Simulation summary

Calculations on a Ga atom occupying an Al lattice site adjacent to a Ca atom occupying an Al lattice site in w-AlN (charge +1, spin 1, about C1 symmetry, nucleus: N with 3 Al at 1.91 to 1.94 Å and 1 Ca at 2.23 Å, 3.75 Å from the atom with the most spin) with r2SCAN on HSE06 geometries (remark: in a test radical the isotropic part was over 25% off the all-electron value) yield an isotropic hyperfine parameter A_iso of ¹⁴N of 20.6 MHz and a ¹⁴N anisotropic hyperfine constant b (A∥ = a + 2b) of 16.7 MHz.

With r2SCAN on HSE06 geometries, we obtain for a Pb atom occupying a Ga lattice site in wurtzite GaN [P6₃mc] (charge 0, spin 1/2, about C3v symmetry, nucleus: N with 3 Ga at 1.92 Å and 1 Pb at 2.25 Å, with the most spin) (remark: in a test radical the isotropic part was over 25% off the all-electron value) an isotropic hyperfine parameter A_iso of ¹⁴N of 59.3 MHz and a ¹⁴N anisotropic hyperfine constant b (A∥ = a + 2b) of 9.58 MHz.

With DD-PBE0 on HSE06 geometries, we obtain for a N-on-B antisite in cubic BN (charge -1, spin 1/2, about Cs symmetry, nucleus: N with 4 B at 1.54 to 1.57 Å, 2.38 Å from the atom with the most spin, mean of 2 alike) an isotropic hyperfine parameter A_iso of ¹⁴N of 8.28 MHz, a ¹⁴N anisotropic hyperfine constant b (A∥ = a + 2b) of 1.11 MHz, a ¹⁴N quadrupole coupling constant e²qQ/h of -0.39 MHz and a net spin within the atom's Voronoi cell of 0.019 electrons.